First-principles data

| Crystal | Space group | Functional | Remark | Alloy formation enthalpy from the P63/m parent compounds Sr3CoC3N3 and Sr3CoC3P3 [meV per atom] |
|---|---|---|---|---|
| C6 Co2 N1 P5 Sr6 | No. 6 | DFT (r2SCAN) | - | 8.500 |
| Sr3CoC3PN2 | Pm | DFT (r2SCAN) | doubtful: the cell and its end members may not have kept one structure | 12.17 |